First-principles data

At the PBE0-D3(BJ) level, the gas-phase reaction PH2 → PH + H shows an initial-state P-H bond length for the ligand that is lost of 1.423 angstrom, a total Mayer-Wiberg bond order to the leaving ligand of 1.00, an inverse compliance constant of the breaking bond of 329 N/m, a QTAIM charge of the leaving ligand in the reactant of -0.51 e and an electronic dissociation energy with fragments kept at their geometries in the reactant of 331 kJ/mol.
At the PBE0-D3(BJ) level, the gas-phase reaction PH2(tBu) → PH(tBu) + H shows an initial-state P-H bond length for the ligand that is lost of 1.422 angstrom, a total Mayer-Wiberg bond order to the leaving ligand of 0.98, an inverse compliance constant of the breaking bond of 327 N/m, a QTAIM charge of the leaving ligand in the reactant of -0.52 e and an electronic dissociation energy with fragments kept at their geometries in the reactant of 350 kJ/mol.